DFT results

The etch step (*O)3Si(OH) + H2O(g) + H2O(g) → (*O)2Si(OH)2 + *OH + H2O(g) (H2O breaking the Si-O back bond, with a second H2O as the proton's relay) on amorphous SiO2 with a free OH density of 1.4 nm⁻² (reacting Si initially has O nearest neighbors at 1.62, 1.64, 1.64 and 1.66 Å and loses its bond to the one at 1.66 Å, 1.45 nm² cell) was studied in r2SCAN+rVV10 (remark: one patch of a glass that a learned potential made; one site of one small amorphous model; the surface is metastable, as it has a lower form), where its length of the newly formed Si–O bond in the product equals 1.62 angstrom and its length of the newly formed O–H bond in the product equals 0.97 angstrom.